Calculated properties

r2SCAN gives B4N3P (Pm) an avg. 1NN shell distance (B site) of 1.638 angstrom.